DFT results

Task: estimate the DFT (r2SCAN) result for the (10-1) surface of Zr2NiGe (space group P21/m) (no spin).
Answer: specific surface energy 1.84 J/m^2

Q: What does DFT (PBEsol) give for the orthorhombic Pt3Si(110) surface?
A: The specific surface energy is 1.78 J/m^2.

Q: What does the study of a defect (r2SCAN, against HSE06's band edges, with one trapped carrier's self-interaction removed) give for a Li-for-Mg substitution in wurtzite-derived Mg2PN3?
A: The defect formation energy (DFE) with EF at the center of the band gap, under defect-favoring growth conditions is -0.10 eV.

Experiment gives ZrB12 (Fm-3m) a density of 3.609 g/cm³ (X-ray density).
Q: What does r2SCAN+rVV10 give for cubic zirconium dodecaboride (space group Fm-3m)?
A: The calculated density is 3.64 g/cc, the formation energy ΔEcp relative to the most competing phases is 16 meV atom⁻¹, the cohesive energy (E_coh) is 6.51 eV atom⁻¹ and the N(EF) is 0.10 per eV per atom.

Q: What does DFT (r2SCAN) give for the (010) surface of Zr3CAs (space group Cmcm)?
A: The WF is 4.29 eV.

Task: estimate the DFT (r2SCAN) result for inverse perovskite Ba3PbO.
Answer: formation energy -1.61 eV atom⁻¹

Q: What does r2SCAN+rVV10 give for the orthorhombic La2Zn5Al(132) surface (space group Cmcm)?
A: The WF is 3.50 eV.

Q: What does hybrid DFT (HSE06) give for cubic Sr2AlSbO6 (space group Fm-3m)?
A: The computed band gap is 4.13 eV.

Q: What does RPBE give for the trigonal LiRhTe2(0001) surface (space group P-3m1) (remark: on (0001), O next to Li, H to Te)?
A: The dissociative adsorption barrier of gas-phase H2O (RPBE) is 0.13 eV, the dissociation barrier of adsorbed H2O (RPBE) is 0.68 eV and the RPBE transition-state energy for H2O dissociation is 0.127 eV.

Task: estimate the DD-RSH-CAM with spin-orbit coupling result for La3SbS6 (space group Cmc21).
Answer: computed energy by which the lowest direct gap exceeds the band gap with the DD-RSH-CAM functional 0.15 eV

Q: What does DFT (r2SCAN) give for tetragonal Er2CoAl4Ge2 (space group I4/mmm)?
A: The formation energy is -0.68 eV atom⁻¹.

Q: What does r2SCAN+rVV10 give for In4SeS5 (space group P3m1)?
A: The magnetization M is 0.00 μ_B/atom.